First-principles data

* tetragonal TiCuAl4 in I4/mmm, #139: r²SCAN bulk resistivity at room temperature 16.0 μΩ cm